First-principles data

r2SCAN+rVV10 gives the reaction H2O(g) + CH3* → OH* + CH4(g) (exchange with a surface group; the molecule's H atom bonds to the surface group's C atom, and the rest of the molecule stays on the surface) at a surface In atom on H-terminated InN(0001) apart from the reaction site (θ(H) = 3/4, H adsorbed on a neighbouring In atom, in-plane cell area 1.30 nm²) (remark: not checked against measurements) a ΔE‡ (from the adsorbed state) of 0.73 eV, an apparent activation energy (TS relative to the separated reactants) of -0.41 eV and a barrier for the back reaction of the adsorbed products of 0.56 eV. GGA-PBEsol gives the band of the umbrella of SiH3 bonded to Si (one mode per cell) at the reacting site after the step Si2H6(g) → Si2H5* + H* (at two bonded surface atoms (bare Si and bare Ge)) on otherwise H-saturated Si(110) surface (computational cell 1.3 nm² in area) (remark: not checked against measurements; the product may have lower forms; rough, from few k-points) an absolute IR intensity A per cell (E ∥ surface, both directions summed) of 290 km/mol. GGA-PBEsol predicts that polar orthorhombic (Pca21) Hf0.5Zr0.5O2 with Y on 9.38% of the cation sites and V on 9.38% of the cation sites (unstressed, a single quasi-random Hf13Zr13Y3V3O64 supercell, uniform P reversal in which polar and spacer layers trade places) (remark: not checked against measurements; the polar phase is strongly distorted) has a ΔE_sw (switching barrier) of 30.8 meV per formula unit, an energy of the switched state referenced to the as-built state, dopants staying on the same sites of 11.0 meV per formula unit and a ½ΔP on switching, c-axis component of 40.5 μC cm⁻². HISS predicts that P on Si's site next to interstitial O in α-quartz SiO2 [P3221] (net spin 1 μB at charge 0 and 0 μB at charge -1, in a metastable form at charge -1) (remark: such values missed their lab check) has a relaxation energy in charge state 0, from the equilibrium geometry of charge state -1 of 1.68 eV, a S_HR in charge state 0, from the geometry of charge state -1 of 37, an accepting-mode phonon energy ħΩ for charge state 0, along the 0/-1 configuration coordinate of 39 meV, a relaxation energy in charge state -1, from the equilibrium geometry of charge state 0 of 1.76 eV, a S_HR in charge state -1, from the geometry of charge state 0 of 38 and an accepting-mode phonon energy ħΩ for charge state -1, along the 0/-1 configuration coordinate of 40 meV. ωB97M-V/C-PCM//B3LYP-D4 predicts that the aqueous reaction of two HF cleaving the Si-C bond of the SiC-or-SiCO cluster model Si(OH)F2-CH2SiH3 (3 additional explicit water molecules, 1 M preassociated etchant, alternative associative pathway, not the lowest path found) (remark: this method missed its lab check) has a largest free energy barrier at 25 °C measured from the reactants or any preceding minimum of 157.2 kJ mol⁻¹. HSE06-D3(BJ)//r2SCAN+rVV10 predicts that a neutral Pb atom on Ge's site in Cl-passivated Ge(001)-(2×1) (slab model with a 1.28 nm² lateral cell) (remark: r2SCAN+rVV10 missed its lab check) has a surface-layer segregation energy, referenced to the ninth layer, negative if favourable of -0.10 eV, a second-layer (first subsurface layer) segregation energy, referenced to the ninth layer, negative if favourable of -0.11 eV, an E(layer 3, between dimer rows) − E(layer 9) of -0.21 eV, an energy of the atom in the third layer under a dimer row relative to the ninth layer of 0.07 eV, an E(layer 4, between dimer rows) − E(layer 9) of -0.16 eV and a layer-9-to-layer-4 segregation energy, beneath-dimer-row position, negative values favour segregation of 0.13 eV. PBE0-D3(BJ)/SMD//B3LYP-D4 predicts that the aqueous cleavage of the Sn-O bond of Sn(CH3)(OH)2-OSn(OH)2CH3 (a cluster model of a tin-oxo resist) by two HF (etchant conc. 1 M, its parts pre-associated, 3 added explicit waters, alternate to the lowest path located, metal takes up the entering group first) (remark: this method missed its lab check; the metal has fewer neighbors than in many solids, so may react far more easily than its film; the metal may hold too few waters; ωB97M-V's barriers on metals are below measured ones; forms with a further bridge, which can be much lower, were left out) has a largest free energy barrier at 25 °C measured from the reactants or any preceding minimum of 29.6 kJ mol⁻¹. r²SCAN gives an O atom (bonded to 3 In; 3.30 Å from the defect) at an O vacancy with one H 3.3 Å away (charge -1; as H on metal; the missing O was bonded to 3 In; the metals nearest to the vacant site are In at 1.4 Å, In at 1.9 Å, In at 2.3 Å, In at 3.1 Å and In at 3.8 Å) in In2O3 with an amorphous structure (remark: not checked against measurements; a learned potential made the glass; metals trap two of the electrons, and in HSE06 such forms are almost never as stable as charge +1; without the cell's charged background, about 0.2 eV higher per unit of positive charge; with the core hole its sign may differ) an O 1s binding energy shift in the initial-state approximation, relative to the O mean in the pristine film of -0.49 eV and a defect-induced initial-state shift in the O 1s binding energy of the same atom of -0.09 eV.